Computed values

Calculations on monoclinic Cd3Be3Se2Te4 in Cm with HSE06 yield a mean bond length between the Be site and its 4 nearest neighbours of 2.445 angstrom. Calculations on monoclinic Be3SeTe2 in Cc with r2SCAN yield a mean bond length between the Be site and its 4 nearest neighbours of 2.384 angstrom.